Computed values

Cd4MnPd5 (P4/mmm) (spins alternating (100) planes) was studied in r2SCAN meta-GGA, where its DOS within ~0.4 eV of EF equals 0.288 states/eV per atom and its largest local magnetic moment (spin contribution) equals 4.017 Bohr magnetons. InGaAl5Sb7 (R3m) was studied in PET-OMAD-S (machine-learned potential), where its volume equals 29.8 A^3/atom. Ga5H9 (I4mm) was studied in rev-vdW-DF2 (remark: doubtful), where its mh* (harmonic average over directions) equals 0.819 m_0. InTaNi2 (P4/mmm) (on the lattice of AlTaNi2) was studied in mBEEF, where its theoretical band gap equals 0.00 eV. Ta2Ir5RuC4 (I4/mmm) was studied in HISS, where its volume equals 11.4 A^3/atom. chalcopyrite MgGeAs2 (at 1 GPa) was studied in GLLB-SC, where its theoretical minimum direct band gap equals 1.741 eV. Within DFT (PBEsol), NbNi2Al3 (P4/mmm) is found to have a lowest zone-center optical phonon frequency (negative if imaginary) of 128.2 cm^-1. Within PET-MAD-S 1.6+D3(BJ) (machine-learned potential), beta-GaS (P63/mmc) (+6.75% shear strain between [11-20] and [1-100]) is found to have a strain energy per atom of 12.22 meV per atom and a tangential stress of 2.755 GPa. Within vdW-DF-cx, WV2MoSe8 (Cm) (-2.4% biaxial strain in the (100) plane, other dimensions held) is found to have a DOS within ~0.4 eV of EF of 0.423 states/eV per atom. Ta3C2 (Cmcm) was studied in AM05, where its theoretical band gap equals 0.00 eV. Within r2SCAN+D3(BJ), C4H8N10O8 (P-1) (remark: without LO-TO splitting) is found to have an ω_max(Γ) of 3472 cm^-1. Sc3InGaN5 (Imm2) (-4.5% biaxial strain in the (001) plane, other dimensions held) was studied in DFT (PBEsol), where its CBM effective mass equals 0.28 m_0. CaC4O4 (I41/amd) (-0.8% uniaxial strain along [100]) was studied in CHGNet 0.3.0 (machine-learned potential), where its volume equals 13.7 A^3/atom. Within DD-RSH-CAM, AlSBr (P21/m) is found to have a theoretical band gap of 5.24 eV. Within DFT-LDA, ordered Si0.75Ge0.25S2 (I-42m) is found to have a CBM effective mass of 0.52 m_0. Within MACE-MPA-0 (machine-learned potential), Ba2SrIn3Ge3H3 (R3) is found to have a lowest zone-center optical phonon frequency (negative if imaginary) of 55.88 cm^-1. Within DFT-LDA, Xe (P63/mmc) is found to have a volume of 49.3 A^3/atom. Within DFT (PBEsol), KMgCuTe2 (P2/c) is found to have a volume of 30.4 A^3/atom. Within r2SCAN meta-GGA, RuNiCu (Imm2) (at 5 GPa) is found to have a distance from Ni to its farthest first-shell neighbor of 2.611 Å and a relative change in volume ΔV/V0 of -2.044 %. Within DFT (PBEsol), Ta5Mo3N8 (Amm2) is found to have a formation energy per atom of -0.92 eV/atom. Within vdW-DF2, Ga4Al3P2As5 (Imm2) is found to have a mh* (harmonic average over directions) of 0.189 m_0. NiW (Pm-3m) was studied in r2SCAN meta-GGA (remark: without LO-TO splitting), where its ω_max(Γ) equals 34 cm^-1. Within r2SCAN+D3(BJ), C2H4N4 (P21/c) (at 1.5 GPa) (remark: doubtful) is found to have a CBM effective mass of 2.32 m_0. TaNb2MoS8 (Pmm2) (+1% uniaxial strain along [100], other dimensions held) was studied in TM, where its theoretical band gap equals 0.00 eV.